Computed values

Compound; Space group; System; Theory; Formation energy from the elements [eV per atom]; experiment
MnPt3Si; P4/nmm, tetragonal; -; GGA-PBE; -0.6; -
In2AlF5; P4/mmm, tetragonal; -; r²SCAN; -2.8; -
Mg2CdAs2; Cm, monoclinic; -; r2SCAN+rVV10; -0.5; -
Ba2GeTe2Se2; P2_1/m, monoclinic; -; r2SCAN+rVV10; -1.5; -
K2Zn3Nb2S9; P1, triclinic; -; r²SCAN; -1.1; -
rocksalt barium sulphide; Fm-3m, cubic; -; r2SCANh; -2.5; formation enthalpy = -460 kJ/mol (298 K)
cubic cesium europium trichloride; -; -; r²SCAN; -2.6; -
dirubidium tetrachlorochromate (Rb2CrCl4); Cmce, orthorhombic; -; r2SCAN+rVV10; -2.0; -
CaMgSn; F-43m, cubic; -; r2SCANh; -0.6; -
Lu2Mn7O10; Cmc2_1, orthorhombic; -; r2SCAN+U; -2.4; -
Na3Ni2AlO6; C2/m, monoclinic; -; r2SCAN+U; -1.9; -
Ra2BiTaO6; R32, rhombohedral; -; HSE; -2.5; -
Tl3LaBr6; Pmc2_1, orthorhombic; -; GGA-PBE; -1.3; -
Sr2FeSiO6; Fm-3m; -; r2SCAN+U; -2.6; -
GdPdGa2; Cmcm; -; r²SCAN; -0.8; -
ScAuAl; Pnma, orthorhombic; without spin polarization; r²SCAN; -0.8; -